Simulation summary

bare m-HfO2(001) surface, surface Hf atom (bonded to 4 O, and to F of the adsorbate; 0.9 Å below the adsorbate-free surface's top heavy atom) beside intact adsorbed BF3, coverage = 0.95/nm2 | r2SCAN ΔSCF on r2SCAN+rVV10 geometries (remark: its lab check passed, but had no case like this; the surface is metastable, as it has a lower form; partly dissociated, with a bond stretched by over 18%; its calibration, in a metal, may not carry over; at best metastable, as a reacted form is lower; a bond of the surface opens; less sure for a transition metal in a compound) | Hf 4f7/2 core-level binding energy (CLBE, from the surface's pre-adsorption vacuum level, aligned to one measured peak) 22.39 eV